Computed values

Q: What does PBEsol give for Na2Al2As3 (P21/c) (remark: without LO-TO splitting)?
A: The maximum zone-center phonon frequency (no LO-TO splitting) is 373 1/cm.

Task: estimate the rVV10 result for In4Te2SeS (R3m) (remark: without LO-TO splitting).
Answer: maximum zone-center phonon frequency (no LO-TO splitting) 214 1/cm

Q: What does LDA give for MgO4 (P2/m) (remark: doubtful: it relaxed to a cell whose proportions differ from the given one's by over 8%; without LO-TO splitting)?
A: The maximum zone-center phonon frequency (no LO-TO splitting) is 1464 1/cm.

Task: estimate the MACE-MPA-0 (machine-learned potential) result for CoPd2 (Cmcm) (remark: without LO-TO splitting).
Answer: maximum zone-center phonon frequency (no LO-TO splitting) 206 1/cm

Task: estimate the rVV10 result for Ag2TeI6 (R-3) (remark: without LO-TO splitting).
Answer: maximum zone-center phonon frequency (no LO-TO splitting) 139 1/cm

Task: estimate the HSE06 result for MoPd7 (P-6m2) (remark: without LO-TO splitting).
Answer: maximum zone-center phonon frequency (no LO-TO splitting) 231 1/cm

Q: What does HSE06 give for Hf2Cu2SnSiAs2 (P-4m2) (remark: without LO-TO splitting)?
A: The maximum zone-center phonon frequency (no LO-TO splitting) is 329 1/cm.

Task: estimate the PET-OMAD-S (machine-learned potential) result for Y3Pd2Hg4 (C2/m) (remark: without LO-TO splitting).
Answer: maximum zone-center phonon frequency (no LO-TO splitting) 167 1/cm

Q: What does PET-OMat-S (machine-learned potential) give for TiNb2C2 (P4/mbm) (remark: without LO-TO splitting)?
A: The maximum zone-center phonon frequency (no LO-TO splitting) is 545 1/cm.

Q: What does PET-OMat-S (machine-learned potential) give for RhCuAl2 (P4/mmm) (remark: without LO-TO splitting)?
A: The maximum zone-center phonon frequency (no LO-TO splitting) is 344 1/cm.

Q: What does PET-OMat-S (machine-learned potential) give for TiNi3 (Pmmn) (remark: without LO-TO splitting)?
A: The maximum zone-center phonon frequency (no LO-TO splitting) is 279 1/cm.

Q: What does MACE-MPA-0 (machine-learned potential) give for PtCuPTe2 (Cmc21) (remark: without LO-TO splitting)?
A: The maximum zone-center phonon frequency (no LO-TO splitting) is 296 1/cm.